HSE06 hybrid DFT gives Y6P5Bi [C2/m] a density of states within about 0.4 eV of the Fermi level of 0.080 states/eV per atom.
HISS+SOC predicts that a (0001)-oriented surface of PbLi2Na2Sb2 [R-3m] (8.4 Å slab) has an electron affinity of 2.00 eV.
DFT (PBEsol) gives the (11-20) surface of InGaF6 [R-3] (5.2 Å film) an ionization energy of 9.83 eV.
r2SCAN meta-GGA gives BiNbSc [Fmmm] a lattice constant a of 5.904 Å, a lattice constant b of 5.905 Å, a lattice constant c of 15.38 Å, a density of 8.595 g/cm³, a mean distance to the nearest neighbour of 2.961 Å and a mean distance from Bi to its 9 nearest neighbours of 2.999 Å.
HSE06 hybrid DFT gives Cu substituting for Co in W2IrCo [P4/mmm] (1 in 8) a density of states within about 0.4 eV of the Fermi level of 0.365 states/eV per atom.
r2SCAN meta-GGA gives a neutral C interstitial defect (C_i) in Al11RhCa [P-1] (periodic cell with 26 atoms) a density of states within about 0.4 eV of the Fermi level of 0.335 states/eV per atom.
r2SCAN+D3(BJ) predicts that a neutral vacant Ge site (Va_Ge) (next to 3 As and 1 Ge) in Ge3As2P [C2/m] (periodic cell with 36 atoms) (remark: doubtful: the cell, or its vacuum, may be too small for this result) has a mean outward shift of the defect site's first shell of neighbours of -0.144 Å and a largest shift of a host atom of 0.625 Å.
MACE-MPA-0 (machine-learned potential) gives CaSr5Se6 [P-62m] a volume of 30.7 Å³ per atom.
r2SCAN meta-GGA gives a Cs substitutional on Ba (Cs_Ba) in SrSi2-type BaSi2 (1 out of 16) (remark: doubtful) a substitution energy of 2.22 eV.
r2SCAN meta-GGA gives Bi2SrO6 [P63/mcm] a lattice constant a of 5.547 Å and a lattice constant c of 10.95 Å.
r2SCAN meta-GGA gives neutral C on the N site (C_N) (site 2 of 3) in Mo4Hf2CN5 [C2] (periodic cell with 36 atoms) a density of states within about 0.4 eV of the Fermi level of 0.337 states/eV per atom.
r2SCAN meta-GGA gives ZnSr4Ba [P4/mmm] a lattice constant a of 4.075 Å, a lattice constant c of 17.37 Å, a density of 3.184 g/cm³, a mean distance to the nearest neighbour of 3.747 Å and a shortest distance between two atoms of 3.418 Å.
HSE06 hybrid DFT predicts that a Li substitutional on Al (Li_Al) in AlTi3C2 MAX phase (1 out of 8) (remark: doubtful: it includes the strain energy of another functional's geometry) has a substitution energy of 1.89 eV.
MACE-MPA-0 (machine-learned potential) predicts that a neutral vacant S site (Va_S) (site 1 of 5) in ReMo3S5Se3 [Cm] (24-atom cell, μi = μi(pure element)) (remark: doubtful: it includes the strain energy of another functional's geometry) has a formation energy of 2.59 eV.
r2SCAN meta-GGA gives a Cl substitutional on Se (Cl_Se) (site 2 of 2) in a sheet of Mo4S5Se2Te (1 out of 8) a substitution energy of 0.78 eV.
r2SCAN+SOC gives a (100)-oriented surface of Sn2AuPdSr [P4/nmm] (7.0 Å slab) (remark: doubtful: it includes the strain energy of another functional's geometry) a surface energy of 0.79 J/m².
r2SCAN meta-GGA gives PtNi5CoFe [Immm] a Poisson's ratio (Hill average) of 0.291, a longitudinal speed of sound in a polycrystal of 5.716 km/s, a transverse speed of sound in a polycrystal of 3.106 km/s and an elastic Debye temperature of 456.7 K.
HSE06+D3(BJ) predicts that a neutral vacant S site (Va_S) (site 2 of 4) in VW3S4Se4 [P3m1] (36-atom cell, μi = μi(pure element)) (remark: doubtful: it includes the strain energy of another functional's geometry) has a formation energy of 2.41 eV.
HISS gives a Sb substitutional on Si (Sb_Si) in Ti6Ge2Si [P31m] (1 out of 6) a density of states within about 0.4 eV of the Fermi level of 0.432 states/eV per atom.
r2SCAN+D4 predicts that Ag2MgSiTe3S [Cm] has an electron effective mass of 0.17 electron masses.
SevenNet-0 (machine-learned potential) gives Ga2Rh3Mn [P-3m1] a bulk modulus of 178 GPa.
PET-OMat-S (machine-learned potential) predicts that a (10-10)-oriented surface of AlZn2PdY4 [R-3m] (5.7 Å slab) has a surface energy of 1.06 J/m².
DFT (PBEsol) predicts that CaYO2Cl [C2/m] (remark: without LO-TO splitting) has a highest zone-center phonon of 539 cm⁻¹.
MACE-MPA-0 (machine-learned potential) gives an Au substitutional on Sn (Au_Sn) in SnPbS2 [P-1] (1 out of 8) a substitution energy of 0.86 eV.